{"formula": "tetragonal W2MoAl", "sg": "P42/mmc, #131", "case": "In-for-Al substitution (In_Al), 1 of 8 replaced", "xc": "hybrid DFT (HSE06)", "substitution energy E_sub [eV]": 1.9}
{"formula": "tetragonal BeCdSn2As4", "sg": "I-42m, #121", "case": "Li-for-Be substitution (Li_Be), 1 of 5 replaced", "xc": "mBEEF", "remark": "doubtful: it includes the strain energy of another functional's geometry", "substitution energy E_sub [eV]": 0.4}